- LiLaAs (space group P63/mmc): PBE net spin moment 0.16 μB per atom
- AlTiTaO6 (space group P2): r2SCAN net spin moment 0.00 μB per atom
- NaBa3NbO6 (space group R-3c): r²SCANh net spin moment 0.00 μB per atom
- K2NaSb (space group P42/mmc): r²SCAN+rVV10 net spin moment 0.00 μB per atom
- Ti4Co4Si7 (space group I4/mmm): r2SCAN net spin moment 0.00 μB per atom
- zinc aluminum selenide (space group I-42m): HSE06 net spin moment 0.00 μB per atom
- MgV2F6 (space group P-31m): r²SCAN+U net spin moment 0.00 μB per atom
- Sr3MoO6 (space group R-3): r2SCAN net spin moment 0.00 μB per atom
- K2CrTiN4 (space group I-4): PBE net spin moment 0.00 μB per atom
- potassium azide (space group R-3m): HSE06 net spin moment 0.00 μB per atom
- Pd3Pb (space group Pm-3m): r2SCAN net spin moment 0.00 μB per atom
- BaRhB (space group P4/nmm): r²SCAN+rVV10 net spin moment 0.00 μB per atom
- lanthanum diiodide (space group P-3m1): r²SCAN+rVV10 net spin moment 0.03 μB per atom
- InCrF3 (space group P4/mmm): r²SCAN+U net spin moment 0.00 μB per atom
- CO2 (space group P-3m1): r²SCAN+D4 net spin moment 0.00 μB per atom
- TiNi6Si (space group Fm-3m): r2SCAN net spin moment 0.00 μB per atom
- V2B4O11 (space group P1): r²SCAN+U net spin moment 0.00 μB per atom
- TlFeCl6 (space group R-3): r²SCAN+rVV10 net spin moment 0.00 μB per atom
- Hf3Se (space group I-4): r2SCAN net spin moment 0.00 μB per atom
- CaCuZn2Al4 (space group P4/mmm): r2SCAN net spin moment 0.00 μB per atom
- alpha-PbSnF4 (space group P4/nmm): optB86b-vdW net spin moment 0.00 μB per atom
- ScTaPt2Sn2 (space group I-42d): r²SCAN+rVV10 net spin moment 0.00 μB per atom
- yttrium oxyhydroxide (space group Pca21): PBE net spin moment 0.00 μB per atom
- CsHoF4 (space group P4/mmm): r²SCAN+rVV10 (remark: 4f moments left out) net spin moment 0.00 μB per atom